Q: What does revPBE+D3(BJ) give for a two-dimensional (2D) nanosheet of BiSbS3 (remark: doubtful)?
A: The ionization energy is 6.06 eV.

Task: estimate the PBE+D3(BJ) result for a two-dimensional (2D) nanosheet of GaSe (gallium selenide) (bilayer, 180° twist, Se on top of Se).
Answer: ionization energy 5.60 eV

Task: estimate the PBE+D3 result for a sheet of InGaSe2 (two layers, turned 180°, Se over a hollow) (remark: doubtful).
Answer: ionization energy 5.32 eV

Task: estimate the HSE06@PBE result for a two-dimensional (2D) nanosheet of SnBiSbTe4 (2L, θ = 180°, Te aligned over a deeper Te atom) (remark: doubtful).
Answer: ionization energy 4.84 eV